| Compound | Space group | Case | Functional | Remark | Result |
|---|---|---|---|---|---|
| 4H-SiC | - | Ca_Si defect, most stable configuration of each charge state | hybrid DFT (HSE06) | the spin is unsure; not checked against measurements | minimum principal component of the elastic dipole tensor for q = 0 (positive = expansive) 16.4 eV; intermediate principal elastic dipole component, charge 0 (sign convention: positive = expansive) 20.9 eV; largest principal value of the elastic dipole tensor in charge state 0 (positive for lattice expansion) 21.0 eV |
| InGaZnO4 | P2/m | N on O's site next to a vacancy of In, with its cations ordered, in its lowest form at each charge | DD-r2SCAN | the supercell may bias an open shell's anisotropy; not checked against measurements | algebraically smallest eigenvalue of P_ij, the elastic dipole tensor, in the +1 charge state with E_F at the valence-band edge (positive if the crystal expands) -4.9 eV; middle eigenvalue of the elastic dipole tensor, charge state +1, E_F at the valence band maximum (positive for lattice expansion) 6.5 eV; most positive principal value of the elastic dipole tensor for charge state +1, Fermi level pinned at the VBM (positive for an expansive defect) 13.0 eV |
| hexagonal La₂O₃ | P-3m1, No. 164 | N_O defect, most stable configuration of each charge state | DFT (r2SCAN) | not checked against measurements | algebraically smallest eigenvalue of P_ij, the elastic dipole tensor, in the -1 charge state with E_F at the valence-band edge (positive if the crystal expands) 0.3 eV; middle eigenvalue of the elastic dipole tensor, charge state -1, E_F at the valence band maximum (positive for lattice expansion) 4.7 eV; most positive principal value of the elastic dipole tensor for charge state -1, Fermi level pinned at the VBM (positive for an expansive defect) 4.7 eV |
| MgO | - | Tc_Mg defect, most stable configuration of each charge state | DFT (r2SCAN) | the supercell may bias an open shell's anisotropy; not checked against measurements | minimum principal component of the elastic dipole tensor for q = 0 (positive = expansive) 2.6 eV; intermediate principal elastic dipole component, charge 0 (sign convention: positive = expansive) 2.6 eV; largest principal value of the elastic dipole tensor in charge state 0 (positive for lattice expansion) 4.6 eV |
| α-Ti | P6₃/mmc, No. 194 | V_Ti defect | DFT (r2SCAN) | the same calculation in PBEsol missed its lab check | P_min, lowest principal value of the elastic dipole tensor P_ij (P > 0 for expansion) -6.5 eV; P_2, elastic dipole tensor eigenvalue with P_1 ≤ P_2 ≤ P_3 (positive for expansion) -4.0 eV; largest principal value of the elastic dipole tensor (positive for lattice expansion) -4.0 eV |
| β-Ga₂O₃ | C2/m, No. 12 | P_O defect, most stable configuration of each charge state | hybrid DFT (HSE06) | not checked against measurements | algebraically smallest eigenvalue of P_ij, the elastic dipole tensor, in the -1 charge state with E_F at the valence-band edge (positive if the crystal expands) 12.7 eV; middle eigenvalue of the elastic dipole tensor, charge state -1, E_F at the valence band maximum (positive for lattice expansion) 15.0 eV; most positive principal value of the elastic dipole tensor for charge state -1, Fermi level pinned at the VBM (positive for an expansive defect) 26.0 eV |
| cubic diamond (C) | - | nearest-neighbor N_C–Si_C pair, most stable configuration of each charge state | hybrid DFT (HSE06) | - | algebraically smallest eigenvalue of P_ij, the elastic dipole tensor, in the -1 charge state with E_F at the valence-band edge (positive if the crystal expands) 7.4 eV; middle eigenvalue of the elastic dipole tensor, charge state -1, E_F at the valence band maximum (positive for lattice expansion) 25.5 eV; most positive principal value of the elastic dipole tensor for charge state -1, Fermi level pinned at the VBM (positive for an expansive defect) 58.2 eV |
| cubic BN | - | nearest-neighbor C_B–V_B pair, most stable configuration of each charge state | DD-r2SCAN | not checked against measurements | minimum principal component of the elastic dipole tensor for q = 0 (positive = expansive) -5.0 eV; intermediate principal elastic dipole component, charge 0 (sign convention: positive = expansive) -4.2 eV; largest principal value of the elastic dipole tensor in charge state 0 (positive for lattice expansion) 6.5 eV |
| anatase TiO2 | I41/amd | interstitial Cl, in the lowest form on its migration path | hybrid DFT (HSE06) | a rival form or path lies close; not checked against measurements | algebraically smallest eigenvalue of P_ij, the elastic dipole tensor, in the -1 charge state with E_F at the valence-band edge (positive if the crystal expands) 11.2 eV; middle eigenvalue of the elastic dipole tensor, charge state -1, E_F at the valence band maximum (positive for lattice expansion) 22.7 eV; most positive principal value of the elastic dipole tensor for charge state -1, Fermi level pinned at the VBM (positive for an expansive defect) 25.5 eV |
| Al | - | nearest-neighbor Pt_Al–V_Al pair, lowest-energy state along the hop path | RPBE | the same calculation in PBEsol missed its lab check | P_min, lowest principal value of the elastic dipole tensor P_ij (P > 0 for expansion) -6.9 eV; P_2, elastic dipole tensor eigenvalue with P_1 ≤ P_2 ≤ P_3 (positive for expansion) -4.6 eV; largest principal value of the elastic dipole tensor (positive for lattice expansion) -4.6 eV |
| ferroelectric orthorhombic HfO₂ | - | Arᵢ defect, lowest-energy state along the hop path | DFT-PBEsol | not checked against measurements | minimum principal component of the elastic dipole tensor for q = 0 (positive = expansive) 16.8 eV; intermediate principal elastic dipole component, charge 0 (sign convention: positive = expansive) 23.0 eV; largest principal value of the elastic dipole tensor in charge state 0 (positive for lattice expansion) 32.7 eV |
| beta-Si3N4 | P63/m | Al on Si's site next to interstitial H, in its lowest form at each charge | DFT (r2SCAN) | the pair may not be bound; not checked against measurements | algebraically smallest eigenvalue of P_ij, the elastic dipole tensor, in the -2 charge state with E_F at the valence-band edge (positive if the crystal expands) 11.3 eV; middle eigenvalue of the elastic dipole tensor, charge state -2, E_F at the valence band maximum (positive for lattice expansion) 12.5 eV; most positive principal value of the elastic dipole tensor for charge state -2, Fermi level pinned at the VBM (positive for an expansive defect) 19.6 eV |
| AlN | - | Kᵢ defect, lowest-energy state along the hop path | DFT-PBEsol | depends on the cell's size; a rival form or path lies close; not checked against measurements | algebraically smallest eigenvalue of P_ij, the elastic dipole tensor, in the +1 charge state with E_F at the valence-band edge (positive if the crystal expands) 12.9 eV; middle eigenvalue of the elastic dipole tensor, charge state +1, E_F at the valence band maximum (positive for lattice expansion) 12.9 eV; most positive principal value of the elastic dipole tensor for charge state +1, Fermi level pinned at the VBM (positive for an expansive defect) 42.3 eV |
| bixbyite In₂O₃ | - | nearest-neighbor Mg_In–V_O pair, most stable configuration of each charge state | DD-r2SCAN | not checked against measurements | algebraically smallest eigenvalue of P_ij, the elastic dipole tensor, in the +1 charge state with E_F at the valence-band edge (positive if the crystal expands) -5.1 eV; middle eigenvalue of the elastic dipole tensor, charge state +1, E_F at the valence band maximum (positive for lattice expansion) -1.5 eV; most positive principal value of the elastic dipole tensor for charge state +1, Fermi level pinned at the VBM (positive for an expansive defect) 0.0 eV |
| HfZrO₄ | Pc, No. 7 | nearest-neighbor F_O–V_Zr pair, chemically ordered alloy, most stable configuration at every charge state | DD-r2SCAN | not checked against measurements | algebraically smallest eigenvalue of P_ij, the elastic dipole tensor, in the -1 charge state with E_F at the valence-band edge (positive if the crystal expands) -2.9 eV; middle eigenvalue of the elastic dipole tensor, charge state -1, E_F at the valence band maximum (positive for lattice expansion) 7.5 eV; most positive principal value of the elastic dipole tensor for charge state -1, Fermi level pinned at the VBM (positive for an expansive defect) 15.6 eV |
| Ge | - | nearest-neighbor V_Ge–Oᵢ pair, most stable configuration of each charge state | DD-r2SCAN | - | algebraically smallest eigenvalue of P_ij, the elastic dipole tensor, in the -1 charge state with E_F at the valence-band edge (positive if the crystal expands) -12.7 eV; middle eigenvalue of the elastic dipole tensor, charge state -1, E_F at the valence band maximum (positive for lattice expansion) -5.1 eV; most positive principal value of the elastic dipole tensor for charge state -1, Fermi level pinned at the VBM (positive for an expansive defect) 3.0 eV |
| CuAu-I ordered InGaAs₂ | - | nearest-neighbor V_As–V_In pair, chemically ordered alloy, most stable configuration at every charge state | DD-r2SCAN | not checked against measurements | minimum principal component of the elastic dipole tensor for q = 0 (positive = expansive) -7.2 eV; intermediate principal elastic dipole component, charge 0 (sign convention: positive = expansive) -1.7 eV; largest principal value of the elastic dipole tensor in charge state 0 (positive for lattice expansion) 1.1 eV |
| Si | - | nearest-neighbor In_Si–Cᵢ pair, most stable configuration of each charge state | DFT (r2SCAN) | - | algebraically smallest eigenvalue of P_ij, the elastic dipole tensor, in the -1 charge state with E_F at the valence-band edge (positive if the crystal expands) -1.1 eV; middle eigenvalue of the elastic dipole tensor, charge state -1, E_F at the valence band maximum (positive for lattice expansion) 11.2 eV; most positive principal value of the elastic dipole tensor for charge state -1, Fermi level pinned at the VBM (positive for an expansive defect) 22.6 eV |
| wurtzite GaN | P63mc | interstitial Be, in the lowest form on its migration path | hybrid DFT (HSE06) | a rival form or path lies close; not checked against measurements | algebraically smallest eigenvalue of P_ij, the elastic dipole tensor, in the +2 charge state with E_F at the valence-band edge (positive if the crystal expands) 8.4 eV; middle eigenvalue of the elastic dipole tensor, charge state +2, E_F at the valence band maximum (positive for lattice expansion) 8.4 eV; most positive principal value of the elastic dipole tensor for charge state +2, Fermi level pinned at the VBM (positive for an expansive defect) 9.6 eV |
| rutile SnO₂ | - | Mn_Sn defect, most stable configuration of each charge state | hybrid DFT (HSE06) | the supercell may bias an open shell's anisotropy; not checked against measurements | algebraically smallest eigenvalue of P_ij, the elastic dipole tensor, in the +1 charge state with E_F at the valence-band edge (positive if the crystal expands) -12.1 eV; middle eigenvalue of the elastic dipole tensor, charge state +1, E_F at the valence band maximum (positive for lattice expansion) -11.3 eV; most positive principal value of the elastic dipole tensor for charge state +1, Fermi level pinned at the VBM (positive for an expansive defect) -6.1 eV |
| fluorite-type CoSi2 | Fm-3m | Cu on Co's site next to a vacancy of Co, in the lowest form on its migration path | DFT-PBEsol | a rival form or path lies close; not checked against measurements | P_min, lowest principal value of the elastic dipole tensor P_ij (P > 0 for expansion) -2.6 eV; P_2, elastic dipole tensor eigenvalue with P_1 ≤ P_2 ≤ P_3 (positive for expansion) -1.4 eV; largest principal value of the elastic dipole tensor (positive for lattice expansion) -1.0 eV |
| theta-Al₂O₃ | - | Hf_Al defect, most stable configuration of each charge state | DD-r2SCAN | not checked against measurements | algebraically smallest eigenvalue of P_ij, the elastic dipole tensor, in the +1 charge state with E_F at the valence-band edge (positive if the crystal expands) 12.6 eV; middle eigenvalue of the elastic dipole tensor, charge state +1, E_F at the valence band maximum (positive for lattice expansion) 15.5 eV; most positive principal value of the elastic dipole tensor for charge state +1, Fermi level pinned at the VBM (positive for an expansive defect) 17.5 eV |
| Ru | - | substitutional vanadium impurity | RPBE | the same calculation in PBEsol missed its lab check | P_min, lowest principal value of the elastic dipole tensor P_ij (P > 0 for expansion) -0.9 eV; P_2, elastic dipole tensor eigenvalue with P_1 ≤ P_2 ≤ P_3 (positive for expansion) -0.9 eV; largest principal value of the elastic dipole tensor (positive for lattice expansion) -0.2 eV |
| Ir | - | nearest-neighbor Si_Ir–V_Ir pair, lowest-energy state along the hop path | RPBE | the same calculation in PBEsol missed its lab check | P_min, lowest principal value of the elastic dipole tensor P_ij (P > 0 for expansion) -15.0 eV; P_2, elastic dipole tensor eigenvalue with P_1 ≤ P_2 ≤ P_3 (positive for expansion) -13.9 eV; largest principal value of the elastic dipole tensor (positive for lattice expansion) -13.7 eV |